{"compound": "Ga2 Ge1 Sr2", "space_group": "#12", "method": "optPBE-vdW", "remark": "doubtful: it includes the strain energy of another functional's geometry", "enthalpy of formation [eV per atom]": -0.54}
{"compound": "C1 N2 Ti3", "space_group": "#129", "method": "HSE06", "remark": "doubtful: it includes the strain energy of another functional's geometry", "enthalpy of formation [eV per atom]": -1.59}
{"compound": "Ni1 Pd4 Pt4", "space_group": "#139", "method": "PET-OMat-S (machine-learned potential)", "enthalpy of formation [eV per atom]": -0.04}
{"compound": "Al1 As3 B1 Ga1", "space_group": "#8", "method": "PET-OMAD-S (machine-learned potential)", "enthalpy of formation [eV per atom]": -0.14}
{"compound": "Ag2 Al7 La3", "space_group": "#166", "method": "optB88-vdW", "remark": "doubtful: it includes the strain energy of another functional's geometry", "enthalpy of formation [eV per atom]": -0.50}
{"compound": "Ta2CSeS", "space_group": "P2/m", "method": "vdW-DF-cx", "remark": "doubtful: it includes the strain energy of another functional's geometry", "enthalpy of formation [eV per atom]": -1.04}
{"compound": "Ni18Al4GaSi", "space_group": "I4/mmm", "method": "PBEsol", "enthalpy of formation [eV per atom]": -0.44}
{"compound": "C3 Cr2 Nb2 Si1", "space_group": "#156", "method": "PET-OMat-S (machine-learned potential)", "enthalpy of formation [eV per atom]": -0.20}